With HISS, we obtain for a (100) slab of LaAu2GaSi in #129 (6.5 Å thin film) (remark: doubtful: it includes the strain energy of another functional's geometry) a surface energy per unit area of 1.26 J/m^2. With PBEsol, we obtain for a (010) slab of TiVO4 in #11 (11.0 Å thin film) a surface energy per unit area of 0.37 J/m^2. With vdW-DF3-opt2, we obtain for a (10-10) slab of Hf2NbC3 in #164 (5.6 Å thin film) (remark: doubtful: it includes the strain energy of another functional's geometry) a surface energy per unit area of 3.76 J/m^2. Calculations on the (110) surface of BaB6 in Pm-3m (6.0 Å film) with r²SCAN yield a surface energy per unit area of 2.67 J/m^2.